{"compound": "amorphous oxide of In and Ga in the atomic ratio 1:2", "system": "O atom (bonded to 1 In and 2 Ga; 2.34 Å from the defect) at an O vacancy holding one H (charge -1; as H on metal; the missing O was bonded to 2 In and 1 Ga; nearest metals In at 1.6 Å, Ga at 1.8 Å, In at 2.5 Å, Ga at 3.1 Å and Ga at 3.3 Å)", "method": "HSE06 on r²SCAN geometries", "remark": "such values missed their lab check; a learned potential made the glass; metals trap two of the electrons, and in HSE06 such forms are almost never as stable as charge +1", "quadrupole coupling C_Q of ¹⁷O [MHz]": 6.13}
{"compound": "4H-silicon carbide", "system": "C_i-S_C associate, 4H polytype, charge +1, spin 1/2, on the hexagonal site of C, about C1 symmetry, nucleus: Si with 3 C at 1.80 to 1.85 Å and 1 S at 2.19 Å, 2.31 Å from the atom with the most spin", "method": "DD-PBE0 on HSE06 geometries", "net spin on the atom (in its Voronoi cell) [electrons]": 0.044}
{"compound": "gas-phase formation of Nb(CH3CH2O)F4 and HF from NbF5 and CH3CH2OH by protonolysis", "method": "transition-state theory with Eckart tunneling on PW6B95-D3(BJ)//ωB97X-D3(BJ)", "remark": "the same calculation in ωB97M-V missed its lab check on rates; overstated, as the saddle lies below the reactants", "log10 of the rate constant in cm³ molecule⁻¹ s⁻¹ (100 °C, high-pressure limit)": -14.5, "log10 of the rate constant in cm³ molecule⁻¹ s⁻¹ (200 °C, high-pressure limit)": -14.5, "log10 of the rate constant in cm³ molecule⁻¹ s⁻¹ (300 °C, high-pressure limit)": -14.5, "log10 of the rate constant in cm³ molecule⁻¹ s⁻¹ (400 °C, high-pressure limit)": -14.5}
{"compound": "uncovered (111) face of In2O3 in its bixbyite form", "system": "surface In atom (bonded to 5 O, and to Cl of the adsorbate; 0.9 Å below the adsorbate-free surface's top heavy atom; one of 2 alike) beside reacted BCl3 (split into BCl2 (on O) and Cl (on In)), surface coverage 0.56 nm⁻²", "method": "r²SCAN ΔSCF on r²SCAN+rVV10 geometries", "remark": "its lab check passed, but had no case like this; its calibration, in a metal, may not carry over; other products may be lower", "core-level In 3d5/2 binding energy (from the vacuum level of the adsorbate-free surface, calibrated to one measured line) [eV]": 449.66}
{"compound": "BAs (F-43m) with 6.25% of the As atoms replaced by Si (2.3×10²¹ cm⁻³)", "system": "neutral dopants in a periodic supercell, undoped r2SCAN lattice parameters, without SOC", "method": "DFT-r2SCAN", "remark": "the same calculation in HSE06 missed its lab check", "optical effective mass (undoped host with as many holes in rigid bands) [m_e]": 0.379, "unscreened plasma energy (undoped host with as many holes in rigid bands) [eV]": 2.88}
{"compound": "cubic Pt (platinum)", "space_group": "Fm-3m", "system": "tensile axis ∥ [100], all other σij = 0", "method": "DFT-r2SCAN", "remark": "a lower, probably false magnetic state was set aside; past the first instability in r2SCAN", "transverse strain (along [010], at 22.5% tensile strain) [%]": -5.7, "transverse strain (along [010], at 25% tensile strain) [%]": -6.0, "transverse strain (along [010], at 27.5% tensile strain) [%]": -6.4, "transverse strain (along [010], at 30% tensile strain) [%]": -6.7, "transverse strain (along [010], at 32.5% tensile strain) [%]": -6.9, "transverse strain (along [010], at 35% tensile strain) [%]": -7.2}
{"compound": "rearranged amorphous Si3N4 with F and NH", "system": "one impact of a neutral 50 eV Ar atom, incident at 75° from the normal, on a line that passes 0.80 Å from H 0.7 Å above the top and 1.53 Å from N at the top, slab at 0 K, at the moment of the greatest force on the projectile", "method": "DFT-r2SCAN", "remark": "not checked against measurements; one trajectory, not a mean; a learned potential made the glass", "potential energy (relative to the slab at rest and the projectile far away) [eV]": 13.02}
{"compound": "CaF2", "space_group": "Fm-3m", "system": "interstitial Si, in the lowest form on its migration path", "method": "DFT-HSE06", "remark": "a rival form or path lies close; not checked against measurements", "lowest principal value of the elastic dipole (positive if it expands the crystal) (charge 0) [eV]": 16.5, "middle principal value of the elastic dipole (positive if it expands the crystal) (charge 0) [eV]": 16.8, "highest principal value of the elastic dipole (positive if it expands the crystal) (charge 0) [eV]": 19.4}
{"compound": "monoclinic hafnium oxide", "space_group": "P21/c", "system": "O_i-H_i associate, spin state with total moment 1 μB for defect charge -2 and 0 μB for defect charge -3, metastable form of the defect at charge -2", "method": "DFT-r2SCAN", "remark": "one charge is never the lowest (negative U); the pair isn't bound at some charges; such values missed their lab check", "relaxation energy (charge -2, from the geometry of charge -3) [eV]": 1.36, "Huang Rhys factor (charge -2, from the geometry of charge -3)": 35, "effective phonon energy (charge -2, along the -2/-3 configuration coordinate) [meV]": 34, "relaxation energy (charge -3, from the geometry of charge -2) [eV]": 1.89, "Huang Rhys factor (charge -3, from the geometry of charge -2)": 45, "effective phonon energy (charge -3, along the -2/-3 configuration coordinate) [meV]": 39}
{"compound": "gaseous TaOBr", "system": "name: bromooxotantalum", "method": "binary-encounter-Bethe (BEB) theory on G0W0 levels//ωB97X-D3(BJ)", "remark": "not checked against measurements; a ground state's spin is unsure", "electron-impact ionization rate coefficient (Maxwellian electrons, kT = 2 eV) [m³/s]": 5.8e-16, "electron-impact ionization rate coefficient (Maxwellian electrons, kT = 3 eV) [m³/s]": 3.8e-15, "electron-impact ionization rate coefficient (Maxwellian electrons, kT = 5 eV) [m³/s]": 2.1e-14, "electron-impact ionization rate coefficient (Maxwellian electrons, kT = 10 eV) [m³/s]": 9.2e-14}
{"compound": "amorphous In-Ga-Zn oxide (In:Ga:Zn = 1:1:4)", "system": "O atom (bonded to 2 Ga and 1 Zn; 2.88 Å from the defect) at an O vacancy (charge 0; the missing O was bonded to 1 Ga and 2 Zn; nearest metals Ga at 1.5 Å, Zn at 1.7 Å, Zn at 2.2 Å, Zn at 3.1 Å and Zn at 3.2 Å)", "method": "HSE06 on r²SCAN geometries", "remark": "such values missed their lab check; a learned potential made the glass", "quadrupole coupling C_Q of ¹⁷O [MHz]": 4.84}
{"compound": "bare Si(100), with buckled dimers (p(2×2))", "system": "Cl atom (in Cl3Si; bonded to Si; one of 3 alike) of the adsorbed product of the step SiCl3* → SiCl2* + Cl* (earlier: Si2Cl6 dissociates at its bond to SiCl3; SiCl3 = trichlorosilyl), coverage 0.85 per nm²", "method": "PBEsol ΔSCF on r²SCAN+rVV10 geometries", "remark": "its lab check passed, but had no case like this; the product may have lower forms", "core-level Cl 2p3/2 binding energy (from the vacuum level of the adsorbate-free surface, calibrated to one measured line) [eV]": 204.58}